Compound; Case; Method; Remark; Result
Ag solute atom in the Σ9 (114)/[1-10] symmetric tilt GB of face-centred cubic Cu; solute coverage of one atom per 1.08 nm²; RPBE; only its sign in r2SCAN was checked against measurements; Rice-Wang ΔW_sep per solute, no solute migration to a better surface site after cleavage (< 0 embrittling) -0.13 eV
Mn substituting for Al at the Σ5 (210)[001] symmetric tilt grain boundary in L12 Al3Sc; one solute atom per 1.12 nm²; r²SCAN; not checked against measurements; "Rice-Wang ΔW_sep per solute, no solute migration to a better surface site after cleavage (< 0 embrittling) 1.01 eV; W_sep(segregated) − W_sep(clean), as-cleaved solute position 0.14 J/m2; solute segregation energy to the free surface of Al3Sc, substitutional bulk reference, no migration to another surface site after cleavage (negative favours segregation) 0.43 eV"
Cu at the Σ7 (21-30)[0001] symmetric tilt grain boundary in hcp Ru; one solute atom per 0.61 nm²; PBEsol; "only its sign in r2SCAN was checked against measurements; the host has moments that may be an artifact"; effect of solute on work of separation, per solute atom, Rice-Wang (positive = cohesion-enhancing, negative = embrittling), ground-state solute site on either fracture surface -0.95 eV
Ni solute atom in the Σ9 (221)/[1-10] symmetric tilt GB of face-centred cubic Ag; solute coverage of one atom per 0.76 nm²; r²SCAN; only its sign was checked against measurements; "Rice-Wang ΔW_sep per solute, no solute migration to a better surface site after cleavage (< 0 embrittling) 0.37 eV; W_sep(segregated) − W_sep(clean), as-cleaved solute position 0.08 J/m2"
O interstitial at the coincidence-site-lattice interface between tetragonal WSi2(110) and Ti-terminated TiN(111); one impurity atom per 0.71 nm², near-coincidence match of 4:9 surface cells, in-plane rotation 0.2°, misfit accommodated by straining TiN 1.2% and 0.4%; PBEsol; "the same calculation in r2SCAN missed its lab check; an idealized interface, with no sites tried inside the TiN; the conductor would break within itself first"; Rice-Wang change in cleavage work per impurity atom (negative when embrittling), impurity left on the TiN side of the cleaved interface -2.88 eV
Sb substituting for Si at the Σ9 (221)[1-10] symmetric tilt grain boundary in fluorite CoSi2; one solute atom per 1.27 nm²; r²SCAN; not checked against measurements; "Rice-Wang ΔW_sep per solute, no solute migration to a better surface site after cleavage (< 0 embrittling) -1.46 eV; W_sep(segregated) − W_sep(clean), as-cleaved solute position -0.18 J/m2; solute segregation energy to the free surface of CoSi2, substitutional bulk reference, no migration to another surface site after cleavage (negative favours segregation) -2.08 eV"
Zr at a Σ = 7 (321)[-111] symmetric tilt boundary in BCC Mo; solute coverage of one atom per 0.93 nm²; PBEsol; only its sign in r2SCAN was checked against measurements; effect of solute on work of separation, per solute atom, Rice-Wang (positive = cohesion-enhancing, negative = embrittling), ground-state solute site on either fracture surface -0.14 eV
Ti at the coincidence interface of Cu(111) with C-terminated 3C-SiC(-1-1-1); one solute atom per 0.72 nm², matched at 13:9 surface cells, rotated by 13.9°, SiC strained by -1.4% and -1.4%; PBEsol; "the same calculation in r2SCAN missed its lab check; an idealized interface, with no sites tried inside the SiC; includes a transfer of charge that parted faces wouldn't have"; Rice-Wang change in cleavage work per impurity atom (negative when embrittling), impurity left on the SiC side of the cleaved interface -1.94 eV
Ti_Ni at the (101) twin boundary of MnP-type NiSi; solute coverage of one atom per 1.01 nm²; PBEsol; "not checked against measurements; the fracture surfaces are metastable"; Rice-Wang ΔW_sep per solute, no solute migration to a better surface site after cleavage (< 0 embrittling) -0.78 eV
interstitial O at the Si-terminated CoSi2(111) ∥ N-terminated WC-prototype TaN(0001) coincidence interface; one impurity atom per 0.86 nm², near-coincidence match of 7:12 surface cells, in-plane rotation 10.9°, misfit accommodated by straining TaN -2.2% and -2.2%; PBEsol; "the same calculation in r2SCAN missed its lab check; an idealized interface, with no sites tried inside the TaN; a lower structure may exist; the clean interface may be only metastable; the fracture surfaces are metastable; a lower, rearranged form isn't counted; the conductor would break within itself first"; Rice-Wang change in cleavage work per impurity atom (negative when embrittling), impurity left on the TaN side of the cleaved interface -0.90 eV
C at the Ru(0001)/TiN(001) coincidence interface; one impurity atom per 1.01 nm², near-coincidence match of 16:11 surface cells, in-plane rotation 4.3°, misfit accommodated by straining TiN 3.1% and -0.2%; RPBE; "the same calculation in r2SCAN missed its lab check; an idealized interface, with no sites tried inside the TiN"; change in ideal work of separation per segregant atom, Rice-Wang thermodynamic model, segregant on the Ru fracture surface (negative if embrittling) -0.75 eV
chlorine at the commensurate interface between Cu(111) and the Ta-terminated (0001) surface of trigonal Ta2N; one impurity atom per 0.72 nm², near-coincidence match of 13:9 surface cells, in-plane rotation 13.9°, misfit accommodated by straining Ta2N -1.2% and -1.2%; r²SCAN; "this method missed its lab check; an idealized interface, with no sites tried inside the Ta2N; the conductor would break within itself first"; "Rice-Wang change in cleavage work per impurity atom (negative when embrittling), impurity left on the Ta2N side of the cleaved interface -4.81 eV; change in work of separation per unit area, solute on the Ta2N fracture surface -1.07 J/m2"
Ta at the Σ11 (113)[1-10] symmetric tilt grain boundary in fcc Ir; one solute atom per 0.86 nm²; PBEsol; only its sign in r2SCAN was checked against measurements; Rice-Wang ΔW_sep per solute, no solute migration to a better surface site after cleavage (< 0 embrittling) 0.60 eV
interstitial oxygen atom at the commensurate interface between tetragonal MoSi2(110) and the Ta-terminated (0001) surface of WC-type TaN; one impurity atom per 0.71 nm², near-coincidence match of 4:9 surface cells, in-plane rotation 0.1°, misfit accommodated by straining TaN 2.8% and 2.5%; PBEsol; "the same calculation in r2SCAN missed its lab check; an idealized interface, with no sites tried inside the TaN; the conductor would break within itself first"; Rice-Wang change in cleavage work per impurity atom (negative when embrittling), impurity left on the TaN side of the cleaved interface -2.59 eV
Ni at the coincidence interface of Cu(111) with N-terminated TiN(111); one solute atom per 0.66 nm², matched at 4:3 surface cells, rotated by 30°, TiN strained by -2.4% and -2.4%; PBEsol; "the same calculation in r2SCAN missed its lab check; an idealized interface, with no sites tried inside the TiN"; change in ideal work of separation per segregant atom, Rice-Wang thermodynamic model, segregant on the Cu fracture surface (negative if embrittling) 0.15 eV
N solute atom in the Σ9 (221)/[1-10] symmetric tilt GB of face-centred cubic Rh; solute coverage of one atom per 0.87 nm²; PBEsol; only its sign in r2SCAN was checked against measurements; effect of solute on work of separation, per solute atom, Rice-Wang (positive = cohesion-enhancing, negative = embrittling), ground-state solute site on either fracture surface -1.03 eV
interstitial H at the (112)[1-10] symmetric tilt grain boundary in C11b WSi2; solute coverage of one atom per 0.82 nm²; RPBE; not checked against measurements; effect of solute on work of separation, per solute atom, Rice-Wang (positive = cohesion-enhancing, negative = embrittling), ground-state solute site on either fracture surface -0.79 eV
substitutional Ni on the Al site at the Σ3 (111)[1-10] symmetric tilt grain boundary of CsCl-type RhAl; solute coverage of one atom per 0.61 nm²; PBEsol; "not checked against measurements; the fracture surfaces are metastable"; effect of solute on work of separation, per solute atom, Rice-Wang (positive = cohesion-enhancing, negative = embrittling), ground-state solute site on either fracture surface 0.33 eV
tin substituted for molybdenum at the (112)[1-10] symmetrical tilt grain boundary in C11b-structured MoSi2; solute coverage of one atom per 0.82 nm²; RPBE; not checked against measurements; effect of solute on work of separation, per solute atom, Rice-Wang (positive = cohesion-enhancing, negative = embrittling), ground-state solute site on either fracture surface -3.20 eV
interstitial B at the Σ7 (321)[-111] symmetric tilt grain boundary in CsCl-type RuAl; solute coverage of one atom per 1.00 nm²; RPBE; not checked against measurements; effect of solute on work of separation, per solute atom, Rice-Wang (positive = cohesion-enhancing, negative = embrittling), ground-state solute site on either fracture surface -0.27 eV
interstitial H at the coincidence interface of tetragonal MoSi2(110) with TiN(001); one impurity atom per 1.06 nm², near-coincidence match of 6:12 surface cells, in-plane rotation 1.7°, misfit accommodated by straining TiN 2.7% and -3.8%; RPBE; "the same calculation in r2SCAN missed its lab check; an idealized interface, with no sites tried inside the TiN"; Rice-Wang change in cleavage work per impurity atom (negative when embrittling), impurity left on the MoSi2 side of the cleaved interface -0.47 eV
Ni at the coincidence interface of Rh(111) with β-Si3N4(0001); one solute atom per 1.56 nm², matched at 25:3 surface cells, rotated by 30°, Si3N4 strained by 2% and 2%; RPBE; "the same calculation in r2SCAN missed its lab check; an idealized interface, with no sites tried inside the Si3N4"; change in ideal work of separation per segregant atom, Rice-Wang thermodynamic model, segregant on the Rh fracture surface (negative if embrittling) 0.20 eV
substitutional Co on the Ni site at the Σ3 (111)[1-10] symmetric tilt grain boundary of CsCl-type NiAl; solute coverage of one atom per 0.57 nm²; PBEsol; not checked against measurements; effect of solute on work of separation, per solute atom, Rice-Wang (positive = cohesion-enhancing, negative = embrittling), ground-state solute site on either fracture surface -0.03 eV
C at the coincidence interface of Mo(110) with Ti(0001); one solute atom per 1.05 nm², matched at 15:14 surface cells, rotated by 0.4°, Ti strained by 1.4% and -0.6%; RPBE; "the same calculation in r2SCAN missed its lab check; an idealized interface, with no sites tried inside the Ti; the partner has distorted; the host has moments that may be an artifact"; change in ideal work of separation per segregant atom, Rice-Wang thermodynamic model, segregant on the Ti fracture surface (negative if embrittling) 0.61 eV